Simulation summary

crystal; system; theory; remark; result
t-phase HfO2 (space group P42/nmc) with 12.5 cation% Ce; coherent with the (001) plane of the polar phase at -2% biaxial strain, in its own most stable orientation, one SQS supercell (Hf28Ce4O64); r²SCAN+rVV10; the tetragonal cell is distorted, and is tetragonal only on average; "ECN of Ce 7.4; average bond length lav of Ce 2.291 Å; ECN of Hf 6.4; average bond length lav of Hf 2.116 Å; ECN of O 3.3; average bond length lav of O 2.136 Å"
polar orthorhombic (Pca21) ZrO2 with Ce on 6.25% of the cation sites; clamped to the polar phase's (001) plane at +3% biaxial strain, in its own lowest orientation, one quasi-random Zr30Ce2O64 cell; r²SCAN+rVV10; -; "ECN of Ce 6.6; average bond length lav of Ce 2.283 Å; ECN of Zr 6.4; average bond length lav of Zr 2.155 Å; ECN of O 3.2; average bond length lav of O 2.161 Å"